RPBE on r2SCAN geometries run on substitutional platinum on an palladium site in a-Pd80Si20, site-averaged (remark: not checked against measurements; a learned potential made the glass; sites were chosen for an easy hop of the host's atom) finished: solute–vacancy binding energy for an adjacent Pd vacancy (positive = attraction) = -0.04 eV, Em into a neighbouring V_Pd = 0.35 eV